Simulation summary

HSE06 run on PdSi15O32 [P1] (remark: doubtful: the cell isn't fully relaxed) finished: calculated maximum gap around the Fermi energy = 2.544 eV, calculated ε(lowest unoccupied) − ε(highest occupied) = 2.152 eV, highest spin moment of any atom = 0.778 μB
PBEsol run on TiNb14Al [P4/mmm], neutral Nb vacancy (site 4 of 5), 32-atom cell, from the pure elements finished: formation energy E_f = 2.14 eV
PBEsol run on grattarolaite (Fe3PO7) [R3m], point defect P_{Fe}^×, 33-atom cell, from the pure elements (remark: not the ground state) finished: formation energy E_f = -3.43 eV
HSE06 run on As3 Sn3 Y10 [P-62m] finished: DOS near EF (about ±0.4 eV) = 0.544 states/eV per atom